DFT results

Compound	Case	Method	Remark	Energy with respect to the AbbA BaC stacking configuration [meV per unit cell]	Interlayer distance between facing atomic planes [Å]
ZrSSe/GaSe (top/bottom) heterobilayer, AbbA CbA, ZrSSe layer sequence Se-Zr-S from below	sites lettered from the bottom, anions in capitals, strained to a common lattice	optB86b-vdW	not checked against measurements; sensitive to the choice of valence shells	-18.63	3.058